Computed values

[r²SCAN] Ru (ruthenium metal) [P63/mmc], substitutional-interstitial Al-H pair (Al on the Ru site), 3.28 Å pair in a 96-site cell, 3 host atoms common to both first shells, H–Ru coordination number 6: relaxation volume change ΔV_rel on pairing = -0.1 Å3, maximum host-atom displacement = 0.05 angstrom, Bader charge on Al = 2.00 e, closest Al-Ru contact = 2.66 angstrom, Al off-site displacement = 0.00 angstrom, Bader charge on H = -0.20 e
[DD-r2SCAN] Si (silicon), Re in an interstitial position, spin magnetic moments of 0 and 1 μB in charge states +1 and 0, respectively: total mass-weighted distortion ΔQ (+1/0) = 0.45 amu^½ Å, ΔR_max between charge states +1 and 0 = 0.02 angstrom
[r²SCAN] interstitial hydrogen in amorphous indium gallium zinc oxide (In:Ga:Zn = 1:1:2), sample #2, 162 atoms (remark: a learned potential made the glass; not checked against measurements): mean energy over all O sites relative to the most stable form found, charge +1 = 0.59 eV, energy standard deviation across all O sites, charge +1 = 0.35 eV
[optB88-vdW//r2SCAN+rVV10] bare (110) face of molybdenum, reaction C5H13O2Si* → C3H7* + C2H6O2Si* at a full inhibitor layer of trimethoxy(propyl)silane (bound by Si(nPr)(OMe)3 → SiC5H13O2* + CH2O* + ½ H2; 2.0 per nm²), 1.54 nm² supercell (remark: r2SCAN+rVV10 missed its lab check on layers' densities and losses; other bonds change too; the products may lie far above their lowest places): ΔE_rxn to the adsorbed products = 0.47 eV
[LAK on r2SCAN geometries] amorphous InGaZnO4 generated with a cooling rate of 270 K/ps, O atom (bonded to 2 Ga and 1 Zn at 1.84 to 1.94 Å), sample 6, generated by quenching, no defect introduced (remark: such values missed their lab check; a learned potential made the glass): ¹⁷O quadrupolar coupling constant C_Q = 5.13 MHz
[HSE06] wurtzite GaN [P63mc], Al on Ga's site next to interstitial F, in its lowest form at each charge (remark: not checked against measurements): defect relaxation volume in charge state +1 at EF = E_VBM = 9.3 Å3, relaxation volume at charge +1, Fermi level at the bottom of the conduction band = 15.4 Å3, slope of defect formation energy vs. (001) biaxial tensile strain, charge state +1, Fermi level at VBM = -71 meV/%, strain derivative of the defect formation energy for uniaxial stress along [100] (tensile strain positive), charge state +1, EF at the VBM, minimum over defect orientations = -29 meV/%, maximum strain derivative of the defect formation energy over orientations, uniaxial tension along [100], charge state +1, Fermi level at the VBM = -14 meV/%
[r2SCAN+rVV10] amorphous Ta2O5 with 4.7×10¹⁴ OH/cm², trichloro(cyclopentadienyl)hafnium adsorbed, 1.27 nm² supercell (remark: not checked against measurements; includes a surface proton's move; one patch of a glass that a learned potential made; the slab has a lower form): non-dissociative adsorption energy (negative if bound) = -2.05 eV
[binary-encounter-Bethe (BEB) theory on Hartree-Fock orbitals with an ωB97M-V threshold] gaseous AlMe(NH3), name: ammine(methyl)aluminium (remark: not checked against measurements): Maxwellian-averaged ionization rate coefficient at an electron temperature of 2 eV = 2.1e-15 m³/s, Maxwellian-averaged ionization rate coefficient at an electron temperature of 3 eV = 8.8e-15 m³/s, Maxwellian-averaged ionization rate coefficient at an electron temperature of 5 eV = 3.2e-14 m³/s, Maxwellian-averaged ionization rate coefficient at an electron temperature of 10 eV = 1.1e-13 m³/s